Calculated properties

α-cristobalite SiO$_2$(101) with 4.9 single Si-OH groups per nm², reaction O-H* + VO(OiPr)3 → O-VO(OiPr)2* + iPrOH (first ligand exchange), 1.63 nm² cell by rev-vdW-DF2//r2SCAN+rVV10 (remark: not checked against measurements) -> adsorption energy before reaction (negative if bound) -1.24 eV, reaction energy (from the separated reactants to the separated products) -0.53 eV, reaction energy (from the separated reactants to the separated products, at the best site found) -0.58 eV, reaction energy (from the separated reactants to the adsorbed products, before desorption) -0.61 eV, desorption energy of the gaseous product 0.08 eV
zinc-blende SZn (space group F$\bar{4}$3m), As substitutional on S ($\mathrm{As_{S}}$) by r²SCAN -> distance from the As atom to its nearest neighbour, Zn (charge 0) 2.36 Å, displacement of the As atom from the lattice site (charge 0) 0.05 Å
one F atom on free-standing monolayer h-BN with a four-atom hole (one N and its three neighbours) whose 6 rim atoms are replaced by O by transition-state theory on RPBE-D3(0) on r2SCAN+rVV10 geometries (remark: not checked against measurements; rough, by a factor of ten or more; no tunnelling) -> log10 of the rate of crossing the barrier through the sheet in s⁻¹ (from where it lands, 25 °C) -18.3, log10 of the rate of crossing the barrier through the sheet in s⁻¹ (from where it lands, 400 °C) -0.6
NBr⁺ + Cl + 2e⁻ channel in electron ionization of gaseous NClBr by B2GP-PLYP-D3(BJ)//ωB97X-D3(BJ) (remark: not checked against measurements; spin-contaminated) -> thermochemical threshold energy at 0 K 12.59 eV
diamond cubic Si, N interstitial next to substitutional Sn ($\mathrm{N_{i}}$–$\mathrm{Sn_{Si}}$), charge -1, Cs symmetry, local vibrational mode: the highest of 3 by PBEsol at r2SCAN's lattice -> harmonic wavenumber (64-site cell, one k-point) 905 cm-1
ferroelectric orthorhombic O$_2$Zr, Co interstitial ($\mathrm{Co_{i}}$) by HSE06 (remark: a lower state may be missing; a further charge may be stable; this method missed its lab check) -> lowest stable charge -1 e
bare WC(0001), ending in W, reaction SiMe3(NMe2) → C5H14NSi* + H* (by C-H scission; SiMe3(NMe2) = (dimethylamino)trimethylsilane), 0.88 nm² cell, gas at 10 Pa by transition-state theory on optB88-vdW//r2SCAN+rVV10 (remark: r2SCAN+rVV10 missed its lab check on sticking probabilities; a lower, reacted state exists) -> Arrhenius activation energy of the reaction from the adsorbed state (250 °C) 0.28 eV, log10 of the rate constant of the reaction from the adsorbed state in s⁻¹ (250 °C) 9.1, log10 of the reverse rate constant in s⁻¹ (250 °C) -4.0, log10 of the reaction probability per collision (250 °C) -0.1
gaseous Rh(NH2), name: amidorhodium by ωB97M-V//ωB97X-D3(BJ) -> ground-state spin multiplicity 3
an adlayer of CH3CH(CH3)O on Si/Ti-terminated Ti5Si3(0001), 1.44 nm² cell by optB88-vdW//rev-vdW-DF2 (remark: not checked against measurements; its magnetic state may differ from rev-vdW-DF2's; the program warned about an electronic state) -> mean formation energy per adsorbate (2.8 per nm², against CH4(g), H2O(g) and H2(g)) -0.46 eV, mean formation energy per adsorbate (3.5 per nm², against CH4(g), H2O(g) and H2(g)) -0.28 eV, mean formation energy per adsorbate (4.2 per nm², against CH4(g), H2O(g) and H2(g)) -0.12 eV, mean formation energy per adsorbate (4.9 per nm², against CH4(g), H2O(g) and H2(g)) 0.07 eV, mean formation energy per adsorbate (5.6 per nm², against CH4(g), H2O(g) and H2(g)) 0.32 eV
gas-phase dissociative electron attachment e⁻ + SnMe3(NHMe) → SnMe2(NHMe)⁻ + CH3 by PBE0-D3(BJ)//ωB97X-D3(BJ) (remark: not checked against measurements) -> thermochemical threshold energy at 0 K 1.20 eV
free monolayer of h-BN, one impact of a neutral 75 eV Ar atom, incident along the normal, aimed at a point 0.1 Å from the highest B atom, on a line that passes 0.10 Å from B at the top and 1.38 Å from N at the top, slab at 0 K, at the moment of the greatest force on the projectile by r2SCAN+rVV10 on r2SCAN geometries (remark: not checked against measurements; one trajectory, not a mean) -> potential energy (relative to the slab at rest and the projectile far away) 29.97 eV
the gas-phase ion-pair formation e⁻ + SiMe2(SiH3) → SiMe(SiH3)⁺ + CH3⁻ + e⁻ by CCSD(T)//ωB97X-D3(BJ) (remark: not checked against measurements) -> thermochemical threshold energy at 0 K 10.50 eV
In-Ga-Zn oxide (amorphous, 1:3:6 metal atomic ratio), O atom (bonded to 2 Ga and 1 Zn at 1.86 to 2.05 Å), defect-free, quenched sample 3 by HSE06 on r2SCAN geometries (remark: such values missed their lab check; a learned potential made the glass) -> quadrupole coupling C_Q of ¹⁷O -5.09 MHz
F-covered monoclinic HfO$_2$($\bar{1}$11), 18.3 F atoms/nm², ligand transfer F* + AlCl(CH3)2 → Cl* + AlF(CH3)2, which hands Cl to a top Hf atom (originally bonded to 5 F and 3 O), 1.31 nm² cell by RPBE//r2SCAN+rVV10 (remark: r2SCAN+rVV10 missed its lab check on barriers; a lower path may exist; the starting site has a lower form; the surface is metastable, as it has a lower form) -> activation barrier (from the adsorbed state) 0.92 eV, transition-state energy (relative to the separated reactants) 0.93 eV, reverse barrier (from the adsorbed products) 0.34 eV
bare molybdenum(110), reaction MoO2Cl2 → MoOCl* + O* + Cl* (in which further bonds part too), 1.12 nm² cell by r2SCAN+rVV10 (remark: not checked against measurements; other bonds change too) -> reaction energy (from the separated reactants to the adsorbed products) -6.15 eV
amorphous InGaSnO with metal composition In:Ga:Sn = 1:1:1 in atomic ratio by r²SCAN (remark: a learned potential made the glass; not checked against measurements) -> share of Sn atoms with coordination number 4 1 %, share of Sn atoms with coordination number 5 25 %, share of Sn atoms with coordination number 6 74 %
adsorbed CO on the Al/Ni-terminated (110) surface of NiAl, 0.94 nm² cell by optB88-vdW//rev-vdW-DF2 (remark: not checked against measurements) -> mean adsorption energy per adsorbate (negative if bound) (1.1 per nm²) -1.23 eV, mean adsorption energy per adsorbate (negative if bound) (4.3 per nm²) -1.24 eV, mean adsorption energy per adsorbate (negative if bound) (6.4 per nm²) -1.23 eV, mean adsorption energy per adsorbate (negative if bound) (8.5 per nm²) -1.19 eV, mean adsorption energy per adsorbate (negative if bound) (9.6 per nm²) -1.10 eV, mean adsorption energy per adsorbate (negative if bound) (10.7 per nm²) -1.03 eV
CoSi$_2$, close-packed B-type step (triangular microfacet) on the (111) surface, fluorite structure, unreconstructed, terrace ending in a whole Si-Co-Si layer, one layer high, from the vicinal (110) surface with terraces 4.3 Å wide, lowest-energy edge termination in PBEsol at midway chemical potentials, whose least coordinated atom is Co with 6 neighbours, stoichiometric by LDA on rescaled PBEsol geometries (remark: such dipoles came out smaller than the few measured ones) -> step dipole moment per period (positive if it lowers the work function) 0.066 D
CsCl-type MgRh by RPBE + Boltzmann transport (remark: the same calculation in r2SCAN missed its lab check) -> electron mean free path at 295 K, as ρλ over the phonon-limited resistivity 16.1 nm, current-weighted electron mean free path at 295 K 16.8 nm
Ge(100) (2×1) reconstructed surface with every dimer atom capped by one H, PH3 adsorbed, 1.28 nm² cell by r2SCAN+rVV10 (remark: not checked against measurements) -> molecular adsorption energy (negative if bound) -0.23 eV
Al(CH$_3$)$_2$Cl adsorbed on the W(110) surface by detailed balance with unit sticking on rev-vdW-DF2 (remark: this method missed its lab check on binding energies; some starts fell apart, so it may be short-lived) -> log10 of the desorption rate constant in s⁻¹ (200 °C) -3.7, log10 of the desorption rate constant in s⁻¹ (300 °C) 0.0, log10 of the desorption rate constant in s⁻¹ (400 °C) 2.6
gas-phase dissociative ionization e⁻ + ScCp → Sc⁺ + Cp + 2 e⁻ by B2GP-PLYP-D3(BJ)//ωB97X-D3(BJ) (remark: not checked against measurements) -> thermochemical threshold energy at 0 K 10.01 eV
oxygen atom at a regular site near the amorphous Al$_2$O$_3$/amorphous In$_3$GaZn$_2$O$_8$ interface, 5.2 Å into the amorphous Al2O3 from interface 1, total charge +1, reaction: O-H → H on another O, sought towards the channel's middle by HSE06 (remark: one path at one site in one model; not checked against measurements) -> forward barrier 0.49 eV, reverse barrier 0.70 eV, reaction energy (final less initial state) -0.21 eV
the gas-phase dissociation HfCl3(Me-amd) → HfCl3 + Me-amd, Me-amd: N,N'-dimethylacetamidinato by PBE0-D3(BJ)//ωB97X-D3(BJ) (remark: not checked against measurements) -> bond dissociation energy at 0 K 5.05 eV